First-principles data

compound; case; method; remark; result
BaTiO3 (perovskite, 8 f.u. cell, 2 Bi in place of Ba, 2 Sc in place of Ti); one fully relaxed SQS supercell, Cm symmetry, apc ≤ bpc ≤ cpc; r²SCAN+rVV10; "not checked against measurements; includes local shifts around the defects"; "average a-axis polar displacement of titanium atoms 0.010 Å; mean polar displacement Δ_Ti along b 0.010 Å; average polar shift of Ti in the c direction 0.259 Å"
perovskite CaTiO3 with 1 Sc and 1 Ta both substituting for Ti per 8 formula units; lowest-energy configuration found, zero stress, space group P1, pseudocubic axes with a ≤ b ≤ c; PBEsol; "not checked against measurements; functionals disagree on how polar it is; includes local shifts around the defects"; "average a-axis polar displacement of titanium atoms 0.024 Å; mean polar displacement Δ_Ti along b 0.038 Å"
Zn/Ta co-substituted rutile TiO2 (1 Zn and 2 Ta per 16 f.u., each replacing one Ti); lowest-energy configuration in the search, zero-stress geometry, symmetry Cm, a ≤ b along the parent rutile axes; LDA; "not checked against measurements; the rutile cell can't hold a distortion that may lower it; functionals disagree on how polar it is; undoped rutile TiO2 comes out much too soft; includes local shifts around the defects"; "average a-axis polar displacement of titanium atoms 0.009 Å; mean polar displacement Δ_Ti along b 0.009 Å; average polar shift of Ti in the c direction 0.004 Å"